Formula  Space group  Theory  Bulk modulus B [GPa]
RbNaCrO4  #143  r2SCAN  34
VMo2C2  Cm  r2SCAN  261
Ni2Be3B2  #15  PBE  190
BeAlVO4  #12  PBE  195
GdPd2PtB  P4mm  r2SCAN  163
VMo4AlC4  P3m1  r2SCAN  240
PdAlO2  #166  r2SCAN  207
TiCoGe  #189  PBE  165
SrPd2Zn2  #139  r2SCAN+rVV10  85
LaAsO4  #141  r2SCAN  117
BeAlB  P-3m1  r2SCAN  143
LiTa2MoH6  C2/m  r2SCAN  147